Simulation summary

crystal	case	theory	remark	log10 of the desorption rate constant in s⁻¹ at 200 °C	log10 of the desorption rate constant in s⁻¹ at 300 °C	log10 of the desorption rate constant in s⁻¹ at 400 °C
Ni(111) with adsorbed SiHCl₃	-	detailed balance with unit sticking on r2SCAN+rVV10//rev-vdW-DF2	the same calculation in rev-vdW-DF2 missed its lab check on binding energies; some starts fell apart, so it may be short-lived	10.6	11.5	12.0
SiCl₃F bound to the silicon-terminated (101̄1) face of hexagonal-phase MoSi₂	-	detailed balance with unit sticking on r2SCAN+rVV10//rev-vdW-DF2	the same calculation in rev-vdW-DF2 missed its lab check on binding energies	12.2	12.8	13.2
SiF₄ on Si-terminated NbSi₂(101̄2)	-	detailed balance with unit sticking on optB88-vdW//rev-vdW-DF2	the same calculation in rev-vdW-DF2 missed its lab check on binding energies	12.1	12.5	12.7
Mo(111) with adsorbed SiF₂	-	detailed balance with unit sticking on optB88-vdW//rev-vdW-DF2	the same calculation in rev-vdW-DF2 missed its lab check on binding energies	-12.8	-7.6	-4.0
Ta(CH₃O)₅ on Si-terminated TaSi₂(101̄2)	-	detailed balance with unit sticking on rev-vdW-DF2	this method missed its lab check on binding energies	3.9	7.0	9.1
CH₃CH₂CH₂CH₃* on Al/Ni-terminated NiAl(110)	-	detailed balance with unit sticking on r2SCAN+rVV10//rev-vdW-DF2	the same calculation in rev-vdW-DF2 missed its lab check on binding energies	11.9	12.5	12.8
W(110) with adsorbed C₆H₆	-	detailed balance with unit sticking on optB88-vdW//rev-vdW-DF2	the same calculation in rev-vdW-DF2 missed its lab check on binding energies	-7.8	-3.5	-0.6
Ru(cymene)(tmm) adsorbed on Ru(0001)	cymene: p-cymene, tmm: trimethylenemethane	detailed balance with unit sticking on optB88-vdW//rev-vdW-DF2	the same calculation in rev-vdW-DF2 missed its lab check on binding energies	-0.5	2.8	5.1
MoI₄ on Si-terminated Mo₃Si(110)	-	detailed balance with unit sticking on r2SCAN+rVV10//rev-vdW-DF2	the same calculation in rev-vdW-DF2 missed its lab check on binding energies	-20.8	-14.0	-9.2
TiCl₄* on Si-terminated C54-TiSi₂(111)	-	detailed balance with unit sticking on optB88-vdW//rev-vdW-DF2	the same calculation in rev-vdW-DF2 missed its lab check on binding energies	8.6	9.9	10.8
atomic Cl adsorbed on Si-terminated MnP-type RhSi(011) (axes b < a < c)	-	detailed balance with unit sticking on RPBE//rev-vdW-DF2	the same calculation in rev-vdW-DF2 missed its lab check on binding energies	-20.6	-14.5	-10.3
SiH₂Cl₂ on the Ni/Si-terminated NiSi(010) surface (b < a < c setting)	-	detailed balance with unit sticking on rev-vdW-DF2	this method missed its lab check on binding energies	6.9	8.6	9.8